Computed values

compound & symmetry & method & elastic constant C11 [GPa] & elastic constant C12 [GPa] & elastic constant C13 [GPa] & elastic constant C33 [GPa] & elastic constant C44 [GPa] & elastic constant C14 [GPa] \\
\hline
Ba8Au3 & R-3 & DFT-r2SCAN & 16.1 & 8.1 & 12.4 & 27.5 & 9.8 & 3.0 \\